Calculated properties

hydroxylated α-Al2O3(0001), with 15.3 bridging OH per nm², after replacing 10.2 OH per nm² by Br, 1.37 nm² cell by r2SCAN+rVV10 (remark: a rebuilt layer, which a real surface needn't reach; from a provisional projection) -> avg. ICOHP (Al–O back bonds, intact), after modification, surface Al bound to 1 added Br -5.15 eV
a rearranged form of amorphous InGaZnO4 with OH, after adsorbing 5.2 HCl per nm², 1.16 nm² cell by r2SCAN+rVV10 (remark: a rebuilt layer, which a real surface needn't reach; from a provisional projection; one patch of a glass that a learned potential made) -> avg. ICOHP (In–O back bonds, intact), after modification, surface In bound to 1 added Cl -3.49 eV